First-principles data

an O vacancy near the interface of nitrided SiO2 on 4H-SiC(11-20), 4.6 Å into the amorphous SiO2 from interface 1, at a site bonded to 2 Si by HISS (remark: one site in one model; one charge is only metastable; the same calculation in HSE06 missed its lab check) => transition level above valence band of 4H-SiC (+1/0) -0.91 eV